WC gives lead cadmium sulfide (PbCdS$_{2}$) (P3m1) (at a pressure of 1.5 GPa) a hole effective mass m$_{h}$* harmonically averaged over directions of 0.741 m_0.
PBEsol+D3(BJ) gives ordered InSe$_{0.75}$S$_{0.25}$ (P3m1) a hole effective mass m$_{h}$* harmonically averaged over directions of 0.114 m_0.
optB88-vdW gives ordered W$_{0.25}$Mo$_{0.75}$S$_{2}$ (P$\bar{6}$m2) (+0.5% (0001) biaxial strain) a hole effective mass m$_{h}$* harmonically averaged over directions of 0.702 m_0.
DFT-LDA predicts that Zn$_{6}$SSe$_{5}$ (P3m1) has a hole effective mass m$_{h}$* harmonically averaged over directions of 0.300 m_0.